formula; space group; system; functional; isotropic ¹⁴N hyperfine coupling a [MHz]; axial ¹⁴N hyperfine coupling b (A∥ = a + 2b) [MHz]; quadrupole coupling eQVzz/h of ¹⁴N [MHz]; net spin on the atom (in its Voronoi cell) [electrons]
beta-Si3N4; P63/m; Au on Si's site, charge -2, spin 1/2, about C1 symmetry, nucleus: N with 2 Si at 1.66 to 1.67 Å and 1 Au at 2.09 Å, 2.09 Å from the atom with the most spin; DD-PBE0 on HSE06 geometries; 52.6; 13.0; -3.00; 0.256